Calculated properties

When LaPtIn in P6̄2m is calculated with r2SCAN, the La 5d orbital occupancy per atom is 2.1, the barycentre of the filled part of the La 5d band referenced to the Fermi energy is -2.55 eV, the La 4f orbital occupancy per atom is 0.2, the barycentre of the filled part of the La 4f band referenced to the Fermi energy is -1.92 eV, the Pt 5d orbital occupancy per atom is 8.9 and the barycentre of the filled part of the Pt 5d band referenced to the Fermi energy is -3.30 eV.
We ran r2SCAN on Ni₃Cu₂Ge₂ in R3̄m and found that its imaginary part of the interband dielectric function at 0.5 eV is 46, its imaginary part of the interband dielectric function at 0.75 eV is 40, its imaginary part of the interband dielectric function at 1 eV is 23, its imaginary part of the interband dielectric function at 1.25 eV is 16, its imaginary part of the interband dielectric function at 1.5 eV is 13 and its imaginary part of the interband dielectric function at 2 eV is 14.